[DFT-r2SCAN] Zr2Ag (0 0 1) surface in I4/mmm: E_vac − EF = 4.08 eV
[DFT-r2SCAN] Tb3InC in Pm-3m, (111) surface: E_vac − EF = 3.37 eV
[DFT-r2SCAN] BaNiZn2 (0 1 0) surface in Cmcm, without spin polarization: E_vac − EF = 1.94 eV
[r2SCAN+rVV10] Cr2Rh3 in Cmcm, (510) surface: E_vac − EF = 4.62 eV
[DFT-r2SCAN] Nb2B3 (1 3 1) surface in Cmcm: E_vac − EF = 4.29 eV
[r2SCAN+rVV10] antiperovskite La3InO in Pm-3m, (110) surface: E_vac − EF = 2.79 eV
[DFT-r2SCAN] Zr2CdAl in P4/mmm, (211) surface: E_vac − EF = 3.92 eV
[DFT-PBEsol] Rh2InGa in P4/mmm, (103) surface: E_vac − EF = 4.59 eV
[DFT-r2SCAN] Fe4Co5Ge (2 0 1) surface in C2/m: E_vac − EF = 4.30 eV
[DFT-r2SCAN] OsSb (21-30) surface in P63/mmc: E_vac − EF = 4.90 eV
[DFT-r2SCAN] Ca2AgAu2 (1 1 2) surface in Immm: E_vac − EF = 3.21 eV
[DFT-r2SCAN] Ti3Al5 (1 0 4) surface in P4/mmm: E_vac − EF = 4.19 eV
[DFT-r2SCAN] CoSn2 (cobalt distannide) in C2/m, (1 1 0) face: E_vac − EF = 4.27 eV
[DFT-r2SCAN] Au5In (01-12) surface in R32: E_vac − EF = 4.69 eV
[r2SCAN+rVV10] Ca3Bi2O7 (0 1 0) surface in Cmc21: E_vac − EF = 4.74 eV
[DFT-r2SCAN] Co3Ru4 (01-12) surface in R-3m: E_vac − EF = 4.56 eV
[DFT-r2SCAN] Ba2MgCu2 (0 1 1) surface in Immm, alternative slab cut: E_vac − EF = 2.74 eV
[r2SCAN+rVV10] HfMoSb4 (0 1 0) surface in Cm: E_vac − EF = 4.52 eV
[r2SCAN+rVV10] Y6GaTe2S3 (1 1 -1) surface in C2/m: E_vac − EF = 2.32 eV
[r2SCAN+rVV10] BiTeSe4 (0 1 1) surface in P2/m: E_vac − EF = 5.09 eV
[r2SCAN+rVV10] rocksalt lutetium bismuthide (1 0 0) surface: E_vac − EF = 4.04 eV
[DFT-r2SCAN] Mg2Cu3Si (21-30) surface in P63/mmc: E_vac − EF = 4.05 eV
[DFT-r2SCAN] Hf2Rh3Cd (11-20) surface in P-3m1: E_vac − EF = 4.38 eV
[r2SCAN+rVV10] Sc3InS (1 0 0) surface in Pnma: E_vac − EF = 2.49 eV
[DFT-r2SCAN] W3Re (2 2 1) surface in Fm-3m: E_vac − EF = 4.34 eV
[DFT-r2SCAN] CaZr2N3 (0 1 0) surface in Pnma: E_vac − EF = 1.99 eV
[DFT-r2SCAN] CsCl-type cobalt monosilicide (2 1 1) surface in Pm-3m: E_vac − EF = 4.87 eV; vs experiment: CoSi (P213): work function = 4.87 eV (polycrystal)
[DFT-r2SCAN] Zr3Ge2 (1 0 0) surface in P4/mbm: E_vac − EF = 3.62 eV
[DFT-r2SCAN] HfCu2 (1 1 2) surface in I4/mmm: E_vac − EF = 3.51 eV
[r2SCAN+rVV10] RhAu8 (4 1 1) surface in I4/mmm: E_vac − EF = 5.24 eV
[DFT-r2SCAN] NdPdAs in P63/mmc, (10-12) surface: E_vac − EF = 3.32 eV
[DFT-r2SCAN] C1b MnNiSb (1 1 0) surface: E_vac − EF = 4.54 eV